Simulation summary

compound & system & method & remark & magnetic moment per dopant [μB] & magnetic moment on S [μB] & magnetic moment on S's neighbors [μB] \\
\hline
S-substituted AlN (P63mc, N-site dopant fraction 1.39%, dopant density 6.7×10²⁰ cm⁻³) & neutral dopants repeated periodically, r2SCAN lattice constants of the undoped host, site symmetry m (C$_s$), SOC neglected & r2SCAN & not checked against measurements & 1 & 0.00 & 0.12 \\